The point defect Tl_Al (site 2 of 3) in orthorhombic Y₂MnPt₃Al₄ (space group C222, #21) (1 in 12) was studied in r2SCAN meta-GGA, where its density of states N(E) averaged over approximately EF ± 0.4 eV equals 0.568 states/eV per atom, its spin polarisation of the electronic states near the Fermi level equals -3.47 %, its total magnetic moment per cell equals 10.09 Bohr magnetons and its largest local magnetic moment (spin contribution) equals 3.762 Bohr magnetons.